DFT results

Compound, Space group, Functional, Cell volume per atom [Å3/atom]
LiO₃Os, "Im-3, No. 204", r2SCAN, 10.0